DFT results

Task: estimate the r²SCAN+SOC result for Li2BiSbSe4 (space group P2/m).
Answer: valence-band spin splitting 0.00 meV, linear-in-k valence-band spin-splitting parameter 0.00 eV Å, CB spin splitting 0.00 meV and SOC-induced spin-splitting parameter α (conduction band) 0.00 eV Å

Q: What does r²SCAN+SOC give for C10H18N4O6 (space group P-1)?
A: The valence-band spin splitting is 0.00 meV, the linear-in-k valence-band spin-splitting parameter is 0.00 eV Å, the CB spin splitting is 0.00 meV and the SOC-induced spin-splitting parameter α (conduction band) is 0.00 eV Å.

Q: What does HSE give for VSeI (space group I-4m2)?
A: The calculated lowest direct bandgap is 1.48 eV and the calculated band gap with SOC is 1.48 eV.

Task: estimate the r²SCAN result for YCu9Si2 (space group I41/amd).
Answer: volume per atom 13.1 Å³/atom

Task: estimate the r²SCAN result for Ba6IrAg3 intermetallic (space group P21/c).
Answer: Ba 5d projected DOS at the Fermi level (states/eV per Ba atom) 0.63, Ir 5d projected DOS at the Fermi level (states/eV per Ir atom) 0.12 and Ag 4d projected DOS at the Fermi level (states/eV per Ag atom) 0.014

Task: estimate the r²SCAN result for Sr2(PO4)I (space group P21/c).
Answer: single-crystal elastic constant C46 -8.2 GPa

Q: What does r²SCAN+rVV10 give for Cs2PaNpSe6 (cesium protactinium neptunium selenide) (space group Fm-3m)?
A: The formation energy from the elements is -1.52 eV/atom.

Q: What does r²SCAN+rVV10 give for ZnInGaTe4 (zinc indium gallium telluride) (space group I-4)?
A: The electron effective mass is 0.32 mₑ.

Task: estimate the r²SCAN+U result for NaSr2CrF8 (sodium strontium chromium fluoride) (space group P21/c).
Answer: m*_DOS (electrons) 8.7 mₑ, effective density of states in the conduction band at room temperature 6.5e+20 cm⁻³, CB1–CB2 separation within the CBM spin channel 0.00 eV, energy separation to the opposite-spin conduction band minimum 0.86 eV, m_h* (DOS) 20 mₑ and effective density of states in the valence band at room temperature 2.3e+21 cm⁻³

Q: What does r²SCAN give for TlInF3 (thallium indium fluoride) (space group I4/mmm)?
A: The electron effective mass is 0.96 mₑ.

Q: What does r²SCAN give for SrNi6As2 (space group P4/mmm)?
A: The ⟨q_Bader⟩(Sr) is 1.44 e, the ⟨q_Bader⟩(Ni) is 0.00 e and the ⟨q_Bader⟩(As) is -0.71 e.

Q: What does r²SCAN give for YPtZn3 intermetallic (space group Cmcm)?
A: The ⟨q_Bader⟩(Y) is 1.81 e, the ⟨q_Bader⟩(Pt) is -1.65 e and the ⟨q_Bader⟩(Zn) is -0.05 e.